We ran r²SCAN+rVV10 on MnTaS4 (space group C2/m, No. 12) and found that its second-order elastic constant C44 is 31.8 GPa, its second-order elastic constant C55 is 27.6 GPa, its second-order elastic constant C66 is 18.9 GPa, its second-order elastic constant C15 is -6.0 GPa, its second-order elastic constant C25 is -6.6 GPa and its second-order elastic constant C35 is -29.4 GPa.

When Y3S2 (space group R-3m) is calculated with r2SCAN, the second-order elastic constant C11 is 141 GPa, the second-order elastic constant C12 is 32.2 GPa, the second-order elastic constant C13 is 52.6 GPa, the second-order elastic constant C33 is 134 GPa, the second-order elastic constant C44 is 48.0 GPa and the second-order elastic constant C14 is -19.6 GPa.

We ran r2SCAN on Ti4Co8Ga3Ge (space group R-3m, No. 166) and found that its second-order elastic constant C11 is 337 GPa, its second-order elastic constant C12 is 117 GPa, its second-order elastic constant C13 is 92.6 GPa, its second-order elastic constant C33 is 361 GPa, its second-order elastic constant C44 is 85.8 GPa and its second-order elastic constant C14 is 33.8 GPa.

When P2Se2O9 (space group Cc) is calculated with r2SCAN, the second-order elastic constant C11 is 185 GPa, the second-order elastic constant C12 is 49.1 GPa, the second-order elastic constant C13 is 22.4 GPa, the second-order elastic constant C22 is 95.0 GPa, the second-order elastic constant C23 is 30.5 GPa and the second-order elastic constant C33 is 98.8 GPa.

We ran r2SCAN on La4Pd12Cu (space group Im-3m, No. 229) and found that its second-order elastic constant C11 is 169 GPa, its second-order elastic constant C12 is 96.1 GPa and its second-order elastic constant C44 is 30.9 GPa.

We ran r2SCAN on Y2TaPd9 (space group P4/mmm, No. 123) and found that its second-order elastic constant C11 is 245 GPa, its second-order elastic constant C12 is 119 GPa, its second-order elastic constant C13 is 118 GPa, its second-order elastic constant C33 is 236 GPa, its second-order elastic constant C44 is 86.4 GPa and its second-order elastic constant C66 is 93.3 GPa.

When Ta2NbWCo2 (space group Fmm2, No. 42) is calculated with r2SCAN, the second-order elastic constant C44 is 93.9 GPa, the second-order elastic constant C55 is 95.1 GPa and the second-order elastic constant C66 is 97.2 GPa.

When RbZn(HSeO3)2Br (space group P2/c, No. 13) is calculated with r2SCAN, the second-order elastic constant C44 is 16.9 GPa, the second-order elastic constant C55 is 15.0 GPa, the second-order elastic constant C66 is 9.2 GPa, the second-order elastic constant C15 is 0.1 GPa, the second-order elastic constant C25 is 1.7 GPa and the second-order elastic constant C35 is -10.0 GPa.

When C26H32N4O8Zn (space group P-1, No. 2) is calculated with r²SCAN+rVV10, the second-order elastic constant C24 is -2.6 GPa, the second-order elastic constant C25 is 3.3 GPa, the second-order elastic constant C26 is 6.3 GPa, the second-order elastic constant C34 is -0.7 GPa, the second-order elastic constant C35 is 3.5 GPa and the second-order elastic constant C36 is -1.5 GPa.

We ran r²SCAN+rVV10 on C16H6CuN8 (space group P-1, No. 2) and found that its second-order elastic constant C24 is 4.1 GPa, its second-order elastic constant C25 is 1.2 GPa, its second-order elastic constant C26 is -3.0 GPa, its second-order elastic constant C34 is -0.4 GPa, its second-order elastic constant C35 is 0.8 GPa and its second-order elastic constant C36 is 1.0 GPa.

When BiNi2BP2O10 (space group P2_1/m, No. 11) is calculated with r²SCAN+U, the second-order elastic constant C46 is 24.7 GPa.

When Cr5Si3 (space group I4/mcm, No. 140) is calculated with r2SCAN, the second-order elastic constant C11 is 322 GPa, the second-order elastic constant C12 is 72.2 GPa, the second-order elastic constant C13 is 38.3 GPa, the second-order elastic constant C33 is 315 GPa, the second-order elastic constant C44 is 115 GPa and the second-order elastic constant C66 is 123 GPa.

We ran r2SCAN on Y2Mg3Zn2 (space group C2/m, No. 12) and found that its second-order elastic constant C46 is 2.7 GPa.

When Zr2CoNi (space group P-1) is calculated with r2SCAN, the second-order elastic constant C44 is 29.6 GPa, the second-order elastic constant C55 is 33.5 GPa, the second-order elastic constant C66 is 38.7 GPa, the second-order elastic constant C14 is -1.6 GPa, the second-order elastic constant C15 is 2.0 GPa and the second-order elastic constant C16 is 1.4 GPa.

We ran r²SCAN+rVV10 on La6As5Te (space group C2/m) and found that its second-order elastic constant C44 is 57.7 GPa, its second-order elastic constant C55 is 57.7 GPa, its second-order elastic constant C66 is 43.4 GPa, its second-order elastic constant C15 is -20.1 GPa, its second-order elastic constant C25 is 20.4 GPa and its second-order elastic constant C35 is 0.0 GPa.

We ran r2SCAN on Cu3In2(PO4)4 (space group P21/c) and found that its second-order elastic constant C44 is 44.0 GPa, its second-order elastic constant C55 is 38.1 GPa, its second-order elastic constant C66 is 63.8 GPa, its second-order elastic constant C15 is -4.2 GPa, its second-order elastic constant C25 is -0.5 GPa and its second-order elastic constant C35 is -1.4 GPa.

When LaCu3P2 (space group C2/m, No. 12) is calculated with r2SCAN, the second-order elastic constant C11 is 153 GPa, the second-order elastic constant C12 is 23.3 GPa, the second-order elastic constant C13 is 77.7 GPa, the second-order elastic constant C22 is 179 GPa, the second-order elastic constant C23 is 71.3 GPa and the second-order elastic constant C33 is 153 GPa.

We ran r2SCAN on FeCr2Te4 (space group C2/m, No. 12) and found that its second-order elastic constant C46 is 6.7 GPa.

When ThIr3B2 (space group P6/mmm, No. 191) is calculated with r2SCAN, the second-order elastic constant C11 is 503 GPa, the second-order elastic constant C12 is 139 GPa, the second-order elastic constant C13 is 196 GPa, the second-order elastic constant C33 is 364 GPa and the second-order elastic constant C44 is 122 GPa.

When Ca2Au3Sn2 (space group R-3m, No. 166) is calculated with r2SCAN, the second-order elastic constant C11 is 124 GPa, the second-order elastic constant C12 is 64.6 GPa, the second-order elastic constant C13 is 38.3 GPa, the second-order elastic constant C33 is 84.5 GPa, the second-order elastic constant C44 is 21.0 GPa and the second-order elastic constant C14 is -4.1 GPa.

We ran r2SCAN on Ba2PtCuAl4 (space group Amm2, No. 38) and found that its second-order elastic constant C11 is 107 GPa, its second-order elastic constant C12 is 35.1 GPa, its second-order elastic constant C13 is 31.8 GPa, its second-order elastic constant C22 is 127 GPa, its second-order elastic constant C23 is 30.2 GPa and its second-order elastic constant C33 is 77.9 GPa.

When Ca2MnPt4Ge3 (space group P-4m2, No. 115) is calculated with r2SCAN (remark: elastically unstable), the second-order elastic constant C11 is 143 GPa, the second-order elastic constant C12 is 72.0 GPa, the second-order elastic constant C13 is 118 GPa, the second-order elastic constant C33 is 164 GPa, the second-order elastic constant C44 is 40.1 GPa and the second-order elastic constant C66 is -7.0 GPa.

We ran r2SCAN on Ga2SiF6 (space group Pnnm, No. 58) and found that its second-order elastic constant C44 is 2.7 GPa, its second-order elastic constant C55 is 5.2 GPa and its second-order elastic constant C66 is 7.8 GPa.

When Ga2AlCrS6 (space group C2/c) is calculated with r2SCAN, the second-order elastic constant C46 is 11.4 GPa.